DFT results

| compound | space group | theory | result |
|---|---|---|---|
| monoclinic Sc2Hf3ZrN6 | C2/m | r2SCAN meta-GGA | single-crystal elastic constant C11 493 GPa; single-crystal elastic constant C12 127 GPa; single-crystal elastic constant C13 142 GPa; single-crystal elastic constant C22 492 GPa; single-crystal elastic constant C23 143 GPa; single-crystal elastic constant C33 471 GPa |
| rhombohedral K3Pu3TeS8 | R-3m | r²SCAN+rVV10 | absolute local spin moment on Pu including SOC 4.55 μ_B; total m_s (with SOC) 14.55 μB per formula unit |
| tetragonal Sr2CaMg | P4mm | r2SCAN meta-GGA | average QTAIM charge of Sr 0.69 e; average QTAIM charge of Ca 0.47 e; average QTAIM charge of Mg -1.85 e |
| Tb2ReC2 | Pnma | r2SCAN meta-GGA | colour parameter L* 71; CIELAB a* (+ red, − green) 2; b* -1; chroma C* 2 |
| Ca3Ag2Zn | Cmmm | r2SCAN meta-GGA | spectral extent of optical hyperbolicity 0.00 eV; average interband ε₂ between 800 and 2500 nm 6.6 |
| orthorhombic C12H8Cl2CoN4 | Fdd2 | r²SCAN+rVV10 | formation energy relative to the convex hull 281 meV per atom; cohesion energy 5.15 eV per atom; ρ 1.81 g/cm³ |
| monoclinic C12H16Cl4N2Pd | C2/m | r²SCAN+rVV10 | electron effective mass m_n* (density of states) 10 m₀; effective density of states for electrons at room temperature 8e+20 cm⁻³; energy offset of the second conduction band from the first 0.48 eV; hole effective mass m_h* 33 m₀; m_h* (DOS) 23 m₀; N_v at room temperature 2.9e+21 cm⁻³ |
| orthorhombic Y2PdSi3 | Imm2 | r2SCAN meta-GGA | unscreened plasma energy of the conduction electrons 3.83 eV; minimum unscreened plasma energy over polarizations 3.47 eV; lowest plasmon frequency 14.84 eV; solar absorptance α_s (opaque) 47 %; visible transmittance T_vis at a film thickness of 10 nm 29 %; spectral extent of optical hyperbolicity 0.00 eV |
| monoclinic Cu2PtO4 | C2/m | r2SCAN meta-GGA | logarithmic derivative of the magnetic moment with respect to volume 0.06; K 101 GPa |
| monoclinic Sr3Pt4In7 | C2/m | r2SCAN meta-GGA | Sr 4d projected DOS at the Fermi level (states/eV per Sr atom) 0.34; Pt 5d projected DOS at the Fermi level (states/eV per Pt atom) 0.21; In 5s projected DOS at the Fermi level (states/eV per In atom) 0.050; In 5p projected DOS at the Fermi level (states/eV per In atom) 0.38 |
| Pd5Bi | C2/m | r2SCAN meta-GGA | unscreened plasma energy of the conduction electrons 3.90 eV; minimum unscreened plasma energy over polarizations 3.51 eV; −ε_1/ε_2 at 633 nm 0.41; solar absorptance α_s (opaque) 34 %; visible transmittance T_vis at a film thickness of 10 nm 22 %; spectral extent of optical hyperbolicity 0.00 eV |
| Rb3Ac2UTe6 | C2/m | r²SCAN+rVV10 | effective mass of electrons along the crystallographic b axis 0.43 m₀; electron effective mass at 3° from the a axis 0.45 m₀; electron effective mass at 3° from the normal to the ab plane 0.66 m₀ |
| monoclinic Pd3Si | C2/m | r2SCAN meta-GGA | average atomic basin volume of palladium from Bader analysis 15.9 Å^3; average atomic basin volume of silicon from Bader analysis 10.2 Å^3 |
| monoclinic Ca4Rh3C5 | C2/m | r2SCAN meta-GGA | ΔH_f -0.29 eV per atom |
| SOD-ZnO | - | r2SCAN meta-GGA | 3d-projected electron count per Zn site in the occupied bands 9.9; mean energy of the filled zinc 3d states measured from the valence band edge -4.64 eV; 2p-projected electron count per O site in the occupied bands 5.4; mean energy of the filled oxygen 2p states measured from the valence band edge -3.01 eV |
| monoclinic UCl3F | C2/m | r²SCAN+rVV10 | site-projected magnetic moment of U 1.66 μ_B |